crystal  system  functional  remark  reaction energy [eV]
an O vacancy near the interface of SiO2 on the polar faces of 4H-SiC  2.6 Å into the amorphous SiO2 from interface 2, the C face, (000-1), of 4H-SiC against SiO2, total charge 0, reaction: Si-Si + H2O → Si-OH + H-Si  hybrid DFT (HSE06)  one path at one site in one model; an end point may not be fully relaxed; the reactants have a lower arrangement; not checked against measurements  -2.14
a regular O atom near the interface of GeO2 on Ge(001)  0.6 Å into the amorphous GeO2 from interface 1, total charge +1, reaction: H in a bond of the channel → H on the interface's O  hybrid DFT (HSE06)  one path at one site in one model; an end point may not be fully relaxed; the path dips below its start; the reactants have a lower arrangement; not checked against measurements  -1.36
Si dangling bond with three Si back-bonds in the near-interface region of Si(001) covered by SiO2, model 3  0.8 Å into the Si from interface 2, total charge 0, reaction: Si• + H2O → Si-OH + H  RPBE  one path at one site in one model; the bonds that change differ from those named; the released atom ends up bonded, not free; an end point may not be fully relaxed; the path dips below its end; the reactants have a lower arrangement; the products have a lower arrangement; not checked against measurements  0.19
•C≡Si3 defect near the Al2O3/4H-SiC(0001) interface  0.9 Å into the 4H-SiC from interface 2, the C face, (000-1), of 4H-SiC against Al2O3, total charge 0, reaction: C-H → bare C + H on a nearby anion  hybrid DFT (HSE06)  one path at one site in one model; this method missed its lab check  3.07
an O vacancy near the interface of orthorhombic HfO2(100) on amorphous SiO2  5.8 Å into the orthorhombic HfO2 from interface 1, total charge 0, reaction: among the atoms of the O vacancy + H2, a step that breaks Hf-H and forms Hf-H and Hf-H  HISS  one path at one site in one model; the start was held apart, and is no minimum; not checked against measurements  -0.92
O vacancy near the interface of SiO2 on polar Al0.25Ga0.75N surfaces  5.9 Å into the amorphous SiO2 from interface 1, the metal face, (0001), of Al0.25Ga0.75N against SiO2, total charge 0, reaction: among the atoms of Si-Si + a free H atom, a step that forms Si-H  RPBE  one path at one site in one model; the start was held apart, and is no minimum; not checked against measurements  -2.99
V_O defect in the interface region of HfO2 on Si(001)  1.1 Å into the amorphous HfO2 from interface 1, the upper (001) face of Si against HfO2, total charge 0, reaction: the O vacancy + H2 → 2 H on its cations  DFT (r2SCAN)  one path at one site in one model; the bonds that change differ from those named; the reactants have a lower arrangement; not checked against measurements  -0.50
regular Si-N bond near the Si3N4/Si(001) interface  0.5 Å into the Si from interface 1, total charge 0, reaction: among the atoms of Si-N + HF, a step that breaks F-H and forms Si-F and N-H  DFT (r2SCAN)  one path at one site in one model; not checked against measurements  -0.14
regular As-As bond near the Al2O3/As-terminated GaAs(001) interface  1.5 Å into the GaAs from interface 2, the lower As-terminated (001) face of GaAs against Al2O3, total charge +1, reaction: among the atoms of As-H-As, a step that breaks As-H, As-As and O-Al and forms As-As, As-Al and O-H  HISS  one path at one site in one model; an end point may not be fully relaxed; the products have a lower arrangement; not checked against measurements  2.16
vacant O site near the amorphous Al2O3/monolayer WSe2 interface  1.7 Å into the amorphous Al2O3 from interface 1, total charge +2, reaction: H in the O vacancy + H on a nearby anion → the vacancy + H2  HISS  one path at one site in one model; the vacancy has moved by the end; may include a change elsewhere in the stack; the reactants have a lower arrangement; not checked against measurements  -1.12
regular Zr-O bond near the interface of orthorhombic Hf0.5Zr0.5O2(100) on amorphous SiO2  0.6 Å into the orthorhombic Hf0.5Zr0.5O2 from interface 1, total charge 0, reaction: Zr-O + H2O → Zr-OH + H-O  HISS  one path at one site in one model; not checked against measurements  -0.47
missing O atom near the interface of amorphous La2O3 with amorphous SiO2  1.2 Å into the amorphous SiO2 from interface 1, total charge 0, reaction: Si-Si + H2O → Si-OH + H-Si  DFT (r2SCAN)  one path at one site in one model; the reactants have a lower arrangement; not checked against measurements  -1.49
missing O atom near the interface of amorphous Al2O3 with amorphous SiO2  6.1 Å into the amorphous SiO2 from interface 1, total charge 0, reaction: among the atoms of Si-Si + a free H atom, a step that forms Si-H  LC-ωPBE  one path at one site in one model; not checked against measurements  -3.51
ordinary O atom close to the interface between amorphous Al2O3 and the underlying ZnO(11-20)  5.3 Å into the amorphous Al2O3 from interface 2, total charge +1, reaction: among the atoms of O-H, a step that breaks O-Al, Al-O, Al-O, Al-O and O-H and forms O-H, Al-O, Al-O, Al-O, Al-O and Al-O  hybrid DFT (HSE06)  one path at one site in one model; not checked against measurements  1.24
a regular Si-O bond near the interface of SiO2 on Si0.5Ge0.5(001) strained to Si  0.6 Å into the Si0.5Ge0.5 from interface 1, total charge 0, reaction: Si-O + NH3 → Si-NH2 + H-O  RPBE  one path at one site in one model; the bonds that change differ from those named; not checked against measurements  1.51
As_2O≡Ga• defect near the interface of Al2O3 on cation-ended In0.5Ga0.5As(001)  0.5 Å into the In0.5Ga0.5As from interface 1, the upper cation-terminated (001) face of In0.5Ga0.5As against Al2O3, total charge 0, reaction: among the atoms of Ga• + HCl, a step that breaks As-In, In-O, O-Al and Cl-H and forms In-O, In-Cl, Ga-H and Al-O  RPBE  one path at one site in one model; an end point may not be fully relaxed; the reactants have a lower arrangement; not checked against measurements  -0.02